HfZrO4 (Pc), Ge on Hf's site, polar orthorhombic phase, Hf and Zr in alternate (001) planes, charge -1, spin 1/2, about C1 symmetry, nucleus: Zr with 7 O at 2.06 to 2.29 Å, 3.45 Å from the atom with the most spin | PBEsol on HSE06 geometries (remark: this charge is never the stable one; the sign means little, as η is near 1) | quadrupole coupling eQVzz/h of ⁹¹Zr: 18.3 MHz
monoclinic ZrO$_2$ (#14), Ti incorporated on the Zr sublattice, charge +1, spin 1/2, about C1 symmetry, nucleus: Zr with 7 O at 2.04 to 2.26 Å, 2.26 Å from the atom with the most spin | PBEsol on HSE06 geometries (remark: not checked against measurements; a lower, rearranged state exists) | quadrupole coupling eQVzz/h of ⁹¹Zr: -32.4 MHz